formula; case; method; remark; O K-edge XANES peak height (absolute cross section, peak 1 of 2) [Mb]; oxygen K-edge photoabsorption cross section at peak 2 of 2 [Mb]
amorphous form of InGaZnO4; O atom (neighbours Ga at 1.89 Å (which has 5 O), Zn at 2.11 Å (4 O), In at 2.18 Å (6 O), In at 2.20 Å (6 O)), defect-free, quenched sample 4, 1 eV broadening, energy scale calibrated to ZnO's measured peak; r²SCAN with a full core hole; "not checked against measurements; a learned potential made the glass"; 1.01; 0.80